Computed values

With DFT (r2SCAN), we obtain for Si substituting for Co at the coincidence interface of B20 CoSi(001) with TiN(001) (substituting on the most open Co site, one antisite atom per 0.77 nm², matched at 4:9 surface cells, rotated by 0°, TiN strained by -2.4% and -2.4%) (remark: not checked against measurements; an idealized interface, with no sites tried inside the TiN; the host has moments that may be an artifact; the interface was relaxed in a higher electronic state; the antisite atom relaxes over 1 Å off that site) an impurity segregation energy with respect to a substitutional lattice site in bulk CoSi (negative if bound) of -1.70 eV.